BaYTe2F (P4/mmm) | AM05 (remark: doubtful: it includes the strain energy of another functional's geometry) | formation energy -2.30 eV per atom
Cu$_{3}$Zn (I4/mmm) | HSE | formation energy -0.08 eV per atom [experimental value: Cu3Zn (phase not stated): formation enthalpy -30.1 kJ/mol (298 K)]
Sc$_{2}$GeS (R$\bar{3}$m) | LDA | formation energy -1.52 eV per atom
Mg$_{3}$ZnTe$_{4}$ (R$\bar{3}$m) | r²SCAN+D3(BJ) | formation energy -0.79 eV per atom
Ag$_{3}$CuCl$_{4}$ (I$\bar{4}$2m) | HSE | formation energy -0.62 eV per atom
As$_{2}$Al$_{2}$N$_{3}$P (Pmm2) | HSE (remark: doubtful: it includes the strain energy of another functional's geometry) | formation energy 0.04 eV per atom
Mg$_{7}$S$_{5}$SeTe (R3m) | MACE-MPA-0 (machine-learned potential) | formation energy -1.28 eV per atom
Pd$_{6}$HfSn (Fm$\bar{3}$m) | GGA-PBEsol | formation energy -0.71 eV per atom
W4S5Se3 (P3m1) | r²SCAN+D3(BJ) | formation energy -0.85 eV per atom
ZnTlAsSe (R3m) | r²SCAN+D4 (remark: doubtful: it includes the strain energy of another functional's geometry) | formation energy -0.30 eV per atom
LaTaNi$_{2}$Ge$_{2}$ (P$\bar{3}$m1) | GGA-PBEsol | formation energy -0.65 eV per atom
Nb$_{2}$PbC (P6$_{3}$/mmc) | WC (remark: doubtful: it includes the strain energy of another functional's geometry) | formation energy -0.37 eV per atom
Ag$_{8}$In (I4/mmm) | mBEEF | formation energy -0.03 eV per atom
Hf$_{3}$Nb$_{5}$Ru$_{4}$ (I4/mmm) | N12 | formation energy -0.26 eV per atom
Gd3ScN (Pm-3m) | GGA-PBEsol | formation energy -0.61 eV per atom
Ag$_{2}$LiAsTeSe$_{3}$ (P1) | optB88-vdW (remark: doubtful: it includes the strain energy of another functional's geometry) | formation energy -0.23 eV per atom
Ca$_{2}$CN$_{2}$Cl$_{2}$ (C2/m) | GGA-PBEsol | formation energy -1.62 eV per atom
Mg$_{3}$Ir$_{2}$RhIn$_{3}$ (P$\bar{6}$2m) | MS-PBEl | formation energy -0.26 eV per atom
Hf$_{2}$Zr$_{2}$O (P4/mmm) | r²SCAN | formation energy -1.17 eV per atom
Ba2SrIn2As2P2 (Cm) | GGA-PBEsol | formation energy -0.84 eV per atom
NbCo$_{2}$Ti (Fm$\bar{3}$m) | HSE | formation energy -0.39 eV per atom
Zn$_{2}$TaN$_{3}$ (Cmc2$_{1}$) | GAM (remark: doubtful: it includes the strain energy of another functional's geometry) | formation energy -0.12 eV per atom
Ca$_{2}$Br$_{3}$F (Pn$\bar{3}$m) | r²SCAN+D3(BJ)-ATM | formation energy -2.64 eV per atom
Be4TeO3 (P-43m) | rMS-RPBEl | formation energy -1.33 eV per atom